Calculated properties

When BSeF [P3m1, #156] is calculated with rev-vdW-DF2, the cell volume per atom is 15.9 Å³/atom. We ran SevenNet-0 (machine-learned potential) on YTl2BiSeS3 [Pm, #6] and found that its ΔE_f is -0.95 eV/atom. We ran r2SCAN on NbW2RuC4 [Cmm2, #35] and found that its cell volume per atom is 10.5 Å³/atom. We ran LDA on KCaCoH6 [F-43m, #216] and found that its electron band mass is 0.75 m_0. We ran PBEsol on NiPt2Rh [P4/mmm, #123] and found that its calculated band gap is 0.00 eV. When HfTiTe6 [Pm] is calculated with rVV10 (remark: without LO-TO splitting), the maximum zone-center phonon frequency (no LO-TO splitting) is 236 1/cm. When As2SSe2 [R-3m] (-1.5% biaxial strain in the (0001) plane) is calculated with LDA, the lowest zone-center optical phonon frequency (negative if imaginary) is 67.02 1/cm. We ran PBEsol on Cd7SeTe6 [R3m, #160] and found that its electron band mass is 0.05 m_0.